DFT results

compound & space group & case & method & chemical ordering energy from an ML potential on its own optimized structures, without DFT reoptimization [meV/atom] \\
\hline
trigonal Au9 Mg1 & P-3m1 & pair: Au Mg & a learned potential, in random cells that it relaxed and DFT didn't & 11 \\
orthorhombic Ge1 Si2 Zr1 & Cmcm & pair: Ge Si & a learned potential, in random cells that it relaxed and DFT didn't & 11 \\